First-principles data

1. body-centered cubic molybdenum: PBEsol+DMFT at 600 K with a fixed double counting magnetic ions' share of the states at the poorer edge of the gap by DMFT, taken as 0 if there is no gap or a wide band sets it 0.00 %
2. rock salt tin monotelluride (space group Fm-3m): r2SCAN density 6.33 g/cm³, cohesive energy 3.03 eV/atom [measured: density = 6.445 g/cm³ (single crystal, 300 K), cohesive energy = 568 kJ/mol (heats of formation)]
3. ThAl4C4 (space group I4/m), (130) surface: r2SCAN surface energy 1.53 J/m²
4. NiAs-type BaO (space group P63/mmc): r2SCAN net moment 0.00 μB per atom
5. Ag<sub>6</sub>SiF<sub>12</sub> (space group P-1): TASK calculated excess of the least direct gap over the band gap in TASK 0.08 eV
6. Li2TlBi (space group Fm-3m), (100) surface: r2SCAN surface energy 0.38 J/m²
7. Mg<sub>5</sub>Rh<sub>6</sub>Sb (space group Immm): r2SCAN density 7.95 g/cm³, energy above competing phases -14 meV/atom, cohesive energy 4.25 eV/atom, states at Fermi level 0.30 per eV per atom
8. FePd5 (space group Cmmm): OFR2 largest atomic moment 3.43 μB, magnetisation 0.69 T, size of the spin polarisation at Fermi level 47 %, lead of parallel spins over the best other order 39.7 meV per magnetic atom